ramsdellite titanium dioxide [Pnma, #62] by rigid-ion Morse (force field) -> lowest optical phonon at the zone centre (negative if imaginary) 62.98 cm⁻¹
Pt5Ga [P-62m, #189] by PET-OMat-S (machine-learned potential) -> lowest optical phonon at the zone centre (negative if imaginary) 23.57 cm⁻¹
copper aluminum disulfide (CuAlS2) [P63/mmc, #194], [11-20] axis strained uniaxially by +1.2% by PBEsol -> lowest optical phonon at the zone centre (negative if imaginary) 22.53 cm⁻¹, mean electronic relative permittivity 7.037, long-wavelength refractive index (mean over directions) 2.653; vs expt.: unstrained CuAlS2 (chalcopyrite, I-42d): refractive index 2.4
Ta2NbV3Mn6 [Cmmm], +1% biaxial strain in the (010) plane by r2SCAN -> lowest optical phonon at the zone centre (negative if imaginary) 117.0 cm⁻¹
TiCuAl2 [P4/mmm, #123], cell parameters taken from ScCuAl2 by r2SCAN -> lowest optical phonon at the zone centre (negative if imaginary) 114.0 cm⁻¹
chalcopyrite-type zinc germanium phosphide, (001)-plane biaxial strain: -1% by PBEsol -> lowest optical phonon at the zone centre (negative if imaginary) 92.38 cm⁻¹, mean electronic relative permittivity 12.25, long-wavelength refractive index (mean over directions) 3.500; vs expt.: unstrained ZnGeP2 (chalcopyrite, I-42d): electronic permittivity 10.07, refractive index 3.09
TaTi4CN4 [P3m1, #156] by SevenNet-0 (machine-learned potential) -> lowest optical phonon at the zone centre (negative if imaginary) 69.27 cm⁻¹
Pt3Au2Cu [P-3m1, #164] by HSE06 -> lowest optical phonon at the zone centre (negative if imaginary) 30.45 cm⁻¹